First-principles data

## CoNiCuAl$_2$ (space group P3m1), sheared by +1.5% between the [0001] and [1-100] axes
r2SCAN-L results
mean density of states in a window of roughly ±0.2 eV centred on E$_F$: 0.572 states/eV per atom
strain energy per atom: 0.450 meV atom⁻¹
shearing stress: 0.706 GPa

## MgCd$_3$S$_4$ (space group P3m1)
GW (G₀W₀@r2SCAN) results
calculated bandgap: 2.73 eV

## Cd$_3$SnTe$_4$ (space group I-42m)
GGA-PBEsol results
minimum optical phonon frequency ω$_{min}$ at the Γ point (imaginary modes negative): 24.16 cm⁻¹

## CaAg$_2$P (space group Cm)
HISS results
mean density of states in a window of roughly ±0.2 eV centred on E$_F$: 0.328 states/eV per atom
average electron speed at the Fermi level: 5.392 10⁵ m/s
G$_H$: 12.02 GPa
polycrystalline Young's modulus (Hill): 33.56 GPa
ν$_H$: 0.396
polycrystalline longitudinal sound velocity: 3.663 km/s